Hf6CoSb2 (P-62m) / r²SCAN / electric field gradient (EFG) V_zz at cobalt nuclei 7.85 ×10²¹ V/m² / EFG asymmetry parameter η at the Co site 0.00 / Co quadrupolar coupling constant C_Q (absolute value) 79.7 MHz / highest Co NQR frequency 17.1 MHz / electric field gradient (EFG) V_zz at antimony nuclei -2.56 ×10²¹ V/m² / EFG asymmetry parameter η at the Sb site 0.00
Cr₂Rh₉Pd intermetallic (P4/mmm) / r²SCAN / electric field gradient (EFG) V_zz at chromium nuclei -0.50 ×10²¹ V/m² / EFG asymmetry parameter η at the Cr site 0.00 / Cr quadrupolar coupling constant C_Q (absolute value) 1.81 MHz / highest Cr NQR frequency 0.905 MHz